Calculated properties

| Crystal | Symmetry | Functional | B_0 [GPa] |
|---|---|---|---|
| BiBO3 | P21/c | r2SCAN+rVV10 | 71 |
| WPd3 | I4/mmm | r²SCAN | 250 |
| TiBi2 | I4/mcm | r²SCAN | 72 |
| Ag5Al | C2/m | r²SCAN | 107 |
| HfNbGaC | P-3m1 | r²SCAN | 167 |
| Zn17CrW18N36 | C2/m | r²SCAN | 286 |
| Ti2Nb3B6 | Amm2 | r²SCAN | 260 |
| Sr5Bi2Te2S6 | P-3m1 | r2SCAN+rVV10 | 41 |